When Mo3WN4 in P-6m2 is calculated with r2SCAN meta-GGA, the density of states N(E) averaged over approximately E_F ± 0.4 eV is 0.516 states/eV per atom.